crystal & system & method & remark & transition-state energy, E$_{TS}$, with the bare neutral dangling bond and H$_2$O in the gas phase as the energy zero [eV] \\
\hline
a Si dangling bond (backed by three Si) near the interface of HfO2 on Si(001) & 0.6 Å into the Si from interface 1, the upper (001) face of Si against HfO2, total charge 0, reaction: Si• + H2O → Si-OH + H & RPBE & one path at one site in one model; the released atom ends up bonded, not free; an end point may not be fully relaxed; more than one step, with one saddle converged; not checked against measurements & 1.97 \\
As dangling-bond defect (two Ga back bonds) in the near-interface region of the Al$_2$O$_3$/GaAs(001) stack with As-terminated GaAs & 0.7 Å into the GaAs from interface 1, the upper As-terminated (001) face of GaAs against Al2O3, total charge 0, reaction: among the atoms of As• + H2O, a step that breaks O-H and forms As-H and Al-O & HISS & one path at one site in one model; a more direct path may be much lower; not checked against measurements & -0.29 \\